First-principles data

At the ωB97M-V/C-PCM//B3LYP-D4 level, aqueous-phase HF attack cleaving the Ge–N linkage of the GeF<sub>3</sub>-NHGe(OH)<sub>3</sub> cluster representing an oxidized germanium nitride surface (3 additional explicit water molecules, 1 M etchant, associative mechanism) (remark: this method missed its lab check; in ωB97M-V/SMD it lies below a neighboring minimum, so is no barrier from that side) shows a Gibbs energy of the second transition state relative to the separated reactants (H transfer, 25 °C) of 19.4 kJ/mol and a Gibbs energy of the third transition state relative to the separated reactants (2 H transfers, 25 °C) of 24.7 kJ/mol.
At the r²SCAN molecular dynamics level, the recoil ejection of GaCl from the surface of (110)-oriented GaAs with 1.5 × 10¹⁴ chlorine atoms/cm² added to its bare surface (GaCl with 3 Ga-As bonds to the surface given 5.022 eV of translational energy straight out along the normal, its Ga starting 1.79 Å under the highest atom, single run in a 1.35 nm² cell at 0 K) shows a kinetic energy of the GaCl along the normal (at 17.08 fs) of 4.50 eV, a kinetic energy of the GaCl along the normal (at 36.2 fs) of 3.42 eV, a kinetic energy of the GaCl along the normal (at 57.67 fs) of 2.32 eV, a kinetic energy of the GaCl along the normal (at 87.1 fs) of 1.32 eV, a kinetic energy of the GaCl along the normal (at 122.82 fs) of 0.63 eV and a kinetic energy of the GaCl along the normal (at 185.34 fs) of 0.19 eV.
According to r²SCAN+rVV10, the band of the bend of OH bonded to Hf (the lower in wavenumber of 2 such; one mode per cell) at the reacting site after the step O-Hf(NEtMe)(OH)2* + H2O → O-Hf(OH)3* + HNEtMe (earlier: Hf(NEtMe)4 binds at O-H and loses NEtMe as HNEtMe, then H2O replaces the grafted group's NEtMe with OH, releasing HNEtMe (twice)) on low-cristobalite SiO<sub>2</sub>(101) (single-silanol coverage: 4.9 nm⁻²) (A<sub>cell</sub> = 1.6 nm²) (remark: the product may have lower forms; less sure, as it couples to atoms that were held) has a share of the named motion in the band of 74 %.
According to r²SCAN + Kubo-Greenwood on PBEsol geometries, randomly placed Nb atoms on Ni sites in NiSi (space group Pnma) (12.0 per 100 lattice sites, or 24% of the Ni sites, atoms at rest, averaged over directions) (remark: the lattice partly rebuilt itself on relaxing; a cell changed shape, which a film might not allow; not fully relaxed) has a residual resistivity of 213 μΩ cm and a residual resistivity per defect concentration of 18 μΩ cm per % of sites.
At the PBEsol at r²SCAN's lattice level, Ag on Cd's site next to P on Te's site in zinc-blende CdTe (space group F-43m) (charge +2, Cs symmetry, local vibrational mode: the 3rd highest of 4) (remark: the structure may be metastable in r2SCAN) shows a harmonic wavenumber (64-site cell, one k-point) of 245 cm-1.
At the r2SCAN level, substitutional Ag on the Al site (AgAl) in luzonite-type Ga<sub>0.75</sub>Al<sub>0.25</sub>As (alloy with an ordered atomic arrangement) (remark: this charge state isn't settled) shows a Bader charge of the Ag atom (defect charge 0) of 0.10 e.
At the HSE06 level, the complex formed by substitutional Sc on the Hf site and substitutional W on the Hf site (ScHf–WHf) in monoclinic hafnia (space group P2<sub>1</sub>/c, monoclinic) (global-minimum configuration found for each charge state) (remark: not checked against measurements) shows a relaxation volume (charge 0) of -4.7 Å³.
According to r2SCAN, the H-decorated V_N near the interface between SiO<sub>2</sub> and GaN(1-100) (depth in GaN = 0.5 Å, relative to interface 1) (remark: one site in one model; includes a wider rearrangement of the stack; the carrier is trapped on other atoms nearby; not checked against measurements) has a binding energy (positive if bound) relative to interstitial H 5.7 Å into the GaN (Fermi level at the CBM of GaN) of 2.14 eV.
According to r²SCAN+rVV10, the BCl<sub>3</sub>/GaP(110) adsorption system with a bare substrate (molecular adsorption, coverage 0.80 nm⁻²) has a net Bader charge on the adsorbate of -0.39 e and a vacuum level shift on adsorption of 0.30 eV.
At the ωB97X-D3(BJ) level, the gas-phase protolysis TaF5 + CH3CH2OH → Ta(CH3CH2O)F4 + HF shows a reaction entropy at 298 K and 1 bar of -5.1 J/(mol K) and a zero-point contribution to the reaction enthalpy of -6.4 kJ/mol.
At the HSE06 level, substitutional Mo on the Ge site (MoGe) in α-quartz germania (space group P3<sub>1</sub>21, trigonal) (μ<sub>i</sub> = μ<sub>i</sub>(pure element) for every species) (remark: a hybrid suits this metal reservoir poorly; not checked against measurements) shows a formation energy with Fermi level in mid gap of -0.03 eV.
According to LAK with a full core hole on r²SCAN geometries, an O atom (of a hydroxyl; neighbours Zn at 2.12 Å (which has 5 O), In at 2.18 Å (5 O), In at 2.34 Å (6 O); H at 0.987 Å; 0.99 Å from the defect) at interstitial H (charge +1; as a hydroxyl; nearest metals In at 2.5 Å, Zn at 2.5 Å, In at 2.6 Å, In at 2.8 Å and In at 3.0 Å) in amorphous phase of In-Ga-Zn-O with 4:1:1 cation stoichiometry (broadening = 1 eV, energy calibrated to expt. ZnO peak) (remark: such values missed their lab check; a learned potential made the glass) has an onset of the O K-edge absorption (where the cross-section reaches 0.25 Mb) of 533.34 eV, a centroid of the O K-edge absorption (over 528 to 548 eV) of 539.01 eV, a peak energy of the O K-edge absorption (1st of 2 peaks) of 536.1 eV and a peak energy of the O K-edge absorption (2nd of 2 peaks) of 537.8 eV.
At the ωB97X-D3(BJ) level, the gas-phase formation of BBr<sub>2</sub>OC(CH<sub>3</sub>)(O) and HBr from BBr<sub>3</sub> and CH<sub>3</sub>C(O)OH by protonolysis shows an activation entropy at 298 K and 1 bar (from separated reactants, singlet path) of -171.8 J/(mol K) and a zero-point contribution to the activation enthalpy (from separated reactants, singlet path) of -8.8 kJ/mol.
At the PBEsol on r²SCAN+rVV10 geometries level, a free-standing (-111) film of 6 cation layers cut from monoclinic (P21/c) Hf0.5Zr0.5O2 (Hf and Zr in alternate planes, with 2 H2O taken up on each face, doped with 2 Gd for Hf and 1 O vacancy per 44 Å² cell, dopants in the middle layers) (remark: not checked against measurements; sensitive to the arrangement of H; its sign can depend on which middle layer the dopants took) shows a change on doping in the vacuum-level step (face with the higher vacuum level before doping minus face with the lower vacuum level before doping) of 0.41 eV.
At the r²SCAN+rVV10 level, a regular Si-O bond near the interface of SiO2 on Si(001) (0.5 Å into the Si from interface 1, total charge 0, reaction: Si-O + H2 → Si-H + H-O) (remark: one path at one site in one model; not checked against measurements) shows an energy of the initial state relative to the neutral site alone and H2 in the gas of 0.02 eV, an energy of the transition state relative to the neutral site alone and H2 in the gas of 2.10 eV and an energy of the final state relative to the neutral site alone and H2 in the gas of 1.01 eV.
At the PBEsol on HSE06 geometries level, an Ir interstitial defect (Ir<sub>i</sub>) in beta-silicon nitride (charge 0, spin 1/2, about C1 symmetry, nucleus: Si with 4 N at 1.72 to 1.74 Å, 3.54 Å from the atom with the most spin) (remark: the isotropic part lacks core polarization) shows an isotropic ²⁹Si hyperfine coupling a of 0.97 MHz and an axial ²⁹Si hyperfine coupling b (A∥ = a + 2b) of -1.26 MHz.
According to one-shot HSE06 on r²SCAN+rVV10 orbitals and geometries, a freestanding (011)-oriented Hf<sub>0.5</sub>Zr<sub>0.5</sub>O<sub>2</sub> thin film 8 cation layers thick, cut from the ferroelectric orthorhombic Pca2_1 phase (polar axis c, Hf and Zr in alternate planes, with 1 × (O replaced by N on the positive face and H⁺ added on the negative face) per 37 Å² cell) (remark: not checked against measurements; the bare film is only metastable) has an energy change from the bare film (per pair of charges put on the faces, taking up NH3 and giving off H2O, negative if favorable) of 0.482 eV.
At the HSE06 level, the complex formed by substitutional B on the Al site and substitutional Li on the Al site (BAl–LiAl) in wurtzite aluminum nitride (space group P6<sub>3</sub>mc, hexagonal) (charge 0, spin 1, about C1 symmetry, nucleus: B with 4 N at 1.61 to 1.66 Å, part of the defect, 1.61 Å from the atom with the most spin) (remark: in a test radical the isotropic part was over 25% off the all-electron value) shows a principal ¹¹B hyperfine value (smallest in size) of -9.06 MHz, a principal ¹¹B hyperfine value (middle in size) of -12.1 MHz, a principal ¹¹B hyperfine value (largest in size) of -13.2 MHz and a core-polarization part of the isotropic ¹¹B hyperfine coupling of 0.95 MHz.
At the transition-state theory on ωB97M-V//PBE0-D3(BJ) level, the gas-phase reaction AlMeCl2 + NH3 → AlCl2(NH2) + CH4 (remark: not checked against measurements; the barrier from the reactants' complex may be much higher) shows a log10 of the rate per molecule in s⁻¹ under 100 Pa of the co-reactant (200 °C) of -0.3, a log10 of the rate per molecule in s⁻¹ under 100 Pa of the co-reactant (300 °C) of 0.1 and a log10 of the rate per molecule in s⁻¹ under 100 Pa of the co-reactant (400 °C) of 0.4.
According to ωB97X-D3(BJ), the reactant complex of the gas-phase ligand exchange Ti(CH3)CpCl2 + Al(CH3)3 → Ti(CH3)2CpCl + Al(CH3)2Cl (total electron spin 0) has a Al-Cl distance (bond that the reaction forms) of 2.53 Å and a Al-Cl Mayer bond order (bond that the reaction forms) of 0.32.
At the LAK on r²SCAN geometries level, an In atom (bonded to 6 O at 2.05 to 2.33 Å) in non-crystalline In-Zn oxide of metal composition In:Zn = 5:1 (defect-free, melt-quenched sample 7) (remark: such values missed their lab check, which had only other elements; a learned potential made the glass; the sign means little, as η is near 1) shows a quadrupole coupling C_Q of ¹¹⁵In of 163 MHz.
According to PBE0-D3(BJ)/SMD//B3LYP-D4, Ge–H bond rupture in aqueous medium with F⁻ as the etching species (SiGe represented by the cluster GeH<sub>2</sub>(SiH<sub>3</sub>)–H) (reactants plus 3 explicit H2O, etchant conc. 1 M, direct non-adduct route) (remark: this method missed its lab check) has a Gibbs energy of the transition state relative to the separated reactants (Ge-F forms, Ge-O forms, Ge-H breaks and H transfer, 25 °C) of 161.8 kJ/mol.
According to r2SCAN, Ag<sub>i</sub> diffusion in cassiterite (tin dioxide) (path: the lowest for long-range travel along one line, charge +2) (remark: not checked against measurements) has a migration barrier of 0.38 eV and a migration volume (positive if pressure raises the barrier) of -0.5 Å³.
At the r2SCAN level, the Zr_Al substitutional defect at the (112) symmetric [1-10]-tilt grain boundary in θ-CuAl<sub>2</sub> (substituted for Al where the boundary is most open, one solute atom per 0.83 nm² of grain boundary) (remark: not checked against measurements) shows a segregation energy from a substitutional site in bulk CuAl2 (negative if bound) of -0.01 eV.